compound	space group	theory	remark	formation energy per atom [eV/atom]
Ga2NP	R3m	DFT (PBE)	-	-0.20
B₅InN₄Sb₂	Cm, #8	rev-vdW-DF2	doubtful: the cells may differ in a second way, such as a distortion that only some of them made, so their differences needn't come from the stated change	-0.06
FeNb₂Pt₃	R-3m, #166	DFT (PBE)	not the ground state; doubtful: it includes the strain energy of another functional's geometry	-0.27
MnRuCo2Si2	P-3m1	DFT (PBEsol)	doubtful: it includes the strain energy of another functional's geometry	-0.51
Bi₂P₂Zn₄Zr	P4/mmm, #123	DFT-LDA	-	-0.02
Hf₂N₇Ru₅	C2/m, #12	DFT (PBE)	doubtful	-0.01
O₆PbSrTi₂	Fm-3m, #225	DFT (PBEsol)	doubtful: it includes the strain energy of another functional's geometry	-2.79
Al₃Ga₂N₃Sb₂	R3m, #160	DFT-LDA	-	-0.61